DFT results

MgGa3Ge in P4/nmm, compare: mixture | RPBE against the same mixture | energy in RPBE above the mixture of its competing phases: 68 meV per atom
RuCu4Al7 in R-3m, compare: mixture | RPBE against the same mixture | energy in RPBE above the mixture of its competing phases: 42 meV per atom
NaMg2Pd2Pt in P4/mmm, compare: mixture | RPBE against the same mixture | energy in RPBE above the mixture of its competing phases: 31 meV per atom
Zr2AlC MAX phase, compare: mixture | RPBE against the same mixture | energy in RPBE above the mixture of its competing phases: 13 meV per atom
Ti4O5 in I4/m, compare: mixture | RPBE against the same mixture | energy in RPBE above the mixture of its competing phases: 51 meV per atom
ZrRuSb in F-43m, compare: mixture | RPBE against the same mixture | energy in RPBE above the mixture of its competing phases: 57 meV per atom
Ga2GeO5 in C2/m, compare: mixture | RPBE against the same mixture | energy in RPBE above the mixture of its competing phases: -10 meV per atom
CaY2C6 in C2/m, compare: mixture | RPBE against the same mixture | energy in RPBE above the mixture of its competing phases: 75 meV per atom